DFT results

Crystal, Space group, System, Theory, Remark, Result
pristine m-HfO2(-111), -, "ordered monolayer of the thiol C11H24OS (R-SH → RS* + H*, R = 11-hydroxyundecyl, H* on a surface anion), 4.58 molecules per nm², 2 per cell", rev-vdW-DF2, "this kind of calculation missed its lab check; such tilts were far too large; protons moved, so the layer isn't quite the equation's product", average tail tilt angle from the surface normal 41 degrees
Pt, "Fm-3m, #225", "freestanding 2.26 nm thick membrane with (111) surface orientation, made, 10 atomic layers, 300 K, current along [10-1]", GGA-PBEsol, not checked against measurements, ballistic-limit G/W (chemical potential shift Δμ = -0.2 eV) 54.0 G₀/nm; ballistic-limit G/W (chemical potential shift Δμ = -0.1 eV) 56.4 G₀/nm; ballistic-limit G/W (chemical potential shift Δμ = +0.1 eV) 46.6 G₀/nm; ballistic-limit G/W (chemical potential shift Δμ = +0.2 eV) 39.7 G₀/nm
"hydroxylated α-Al2O3(0001), with 15.3 bridging OH per nm²", -, "band of the O-H stretch of hydrogen-bonded OH bonded to two Al (the 2nd highest in wavenumber of 3 such; 3 modes per cell) at the reacting site after the step O-H* + MoF6 → O-MoF5* + HF, 1.4 nm² cell", r2SCAN+rVV10, such values missed their lab check in r2SCAN+rVV10; the product may have lower forms, intensity-weighted harmonic frequency ΣI_iω_i/ΣI_i 3767 cm-1; harmonic vibrational frequency upon H-to-D isotopic substitution 2742 cm-1
displacement of 2 H2O from [Pd(H2O)4]²⁺(aq) by C2H7NO(aq) to form [Pd(C2H7NO)(H2O)2]²⁺(aq), -, "ligand, in any protonation state: ethanolamine", ωB97M-V/SMD//B3LYP-D4 with 12 explicit outer waters, this method missed its lab check; the method's mean absolute error on like measurements is 1.8 log units; a structure keeps a stray imaginary mode, log stability constant (log₁₀ K) at 25 °C 10.8; standard Gibbs free energy of reaction at 25 °C -61.7 kJ/mol
surface-fluorinated bixbyite In2O3(111) (F coverage: 3.4 atoms/nm²), -, "reaction In* + 3 F* + pyridine(g) → In vacancy + InF3(py)(g) (py = pyridine) at a top In atom (originally bonded to 3 O and 3 F), 1.78 nm² cell", RPBE//r2SCAN+rVV10, not checked against measurements, overall energy of reaction per atom etched 2.67 eV
pair of neutral Sr and Sb atoms in vacuum, -, "lowest electronic state found, positive if the Sb end is positive", scalar-relativistic r2SCAN, -, permanent dipole moment (PDM) at R = 0.3 Å -1.15 D; permanent dipole moment (PDM) at R = 0.35 Å -3.16 D; permanent dipole moment (PDM) at R = 0.4 Å 0.05 D; permanent dipole moment (PDM) at R = 0.45 Å 0.19 D; permanent dipole moment (PDM) at R = 0.5 Å -2.51 D; permanent dipole moment (PDM) at R = 0.6 Å -3.66 D
first-order saddle point on the gas-phase potential energy surface for C6H5NH2 + Si(OH)(OSiH3)3 → H2O + Si(OSiH3)3(NHC6H5), -, singlet path; second reactant: a molecular model of a lone silanol; surface modeled: silica, ωB97X-D3(BJ), -, imaginary frequency magnitude 1203 cm-1; overall charge on the first reactant's atoms by Hirshfeld (stockholder) partitioning 0.22 e
amorphous 10:1:1 indium-gallium-zinc oxide, -, "O atom (bonded to 2 In and 1 Ga; 3.02 Å from the defect) at interstitial H (charge -1; as a hydroxyl; nearest metals In at 2.6 Å, In at 2.6 Å, In at 2.8 Å, In at 2.9 Å and In at 3.0 Å)", LAK on r2SCAN geometries, "such values missed their lab check; a learned potential made the glass; it may ionize in a larger cell; metals trap two of the electrons, and in HSE06 such forms are almost never as stable as charge +1; includes a lasting rearrangement of the glass", ¹⁷O quadrupolar coupling constant C_Q 3.37 MHz